Computed values

hexagonal Zr3FeSb5 (P-62m, No. 189) by r²SCAN => largest local moment 3.07 μ_B, magnitude of the spin polarization at the Fermi level 31 %
rhombohedral Mn2FeRuO6 (R3, No. 146) by r²SCAN+U => largest local moment 3.93 μ_B, magnetization 0.22 T
orthorhombic La2CrN3 (Immm, No. 71) by r²SCAN => largest local moment 2.12 μ_B, magnetization 0.00 T, magnitude of the spin polarization at the Fermi level 0.0 %, E(lowest non-FM order) − E(FM) -167 meV per magnetic atom
cubic Hg3MnTe4 (P-43m, No. 215) by r²SCAN => largest local moment 4.37 μ_B, magnetization 0.00 T, E(lowest non-FM order) − E(FM) -19 meV per magnetic atom